Calculated properties

## FeCoPd4Ni10 (space group C2/m), -0.5% uniaxial strain along [010]
EAM (force field) results
ΔE vs. the undeformed cell: 0.140 meV per atom
stress along the uniaxial loading direction (positive for tension): -0.725 GPa

## LaAlF<sub>6</sub> (space group #225), +1% uniaxial strain along [110]
HSE06 results
calculated band gap E<sub>g</sub>: 9.26 eV

## Ca<sub>4</sub>Ga<sub>3</sub>Ge (space group #25)
LAK results
remark: doubtful: it includes the strain energy of another functional's geometry
E<sub>form</sub>: -0.51 eV per atom

## Ge<sub>2</sub>S<sub>3</sub>H<sub>2</sub> (space group #148), at 3 GPa
TASK results
calculated lowest direct bandgap: 3.314 eV

## Ti8SiGeC4S2 (space group Imm2), at 4 GPa
PBEsol results
average DOS within approximately ±0.4 eV of the Fermi level: 0.335 states/eV per atom

## Au<sub>2</sub>AgSn<sub>4</sub> (space group #166)
PBEsol results
atomic volume: 23.5 Å³ per atom

## NiAg<sub>2</sub>Mn<sub>2</sub>O<sub>6</sub> (space group #146)
rMS-RPBEl results
remark: doubtful: it includes the strain energy of another functional's geometry
E<sub>form</sub>: -1.03 eV per atom

## RuNiCu<sub>3</sub>Al<sub>5</sub> (space group #99)
PBEsol results
average DOS within approximately ±0.2 eV of the Fermi level: 0.226 states/eV per atom
elastic stiffness constant C<sub>12</sub>: 130.4 GPa
elastic stiffness constant C<sub>13</sub>: 116.7 GPa
elastic stiffness constant C<sub>44</sub>: 109.8 GPa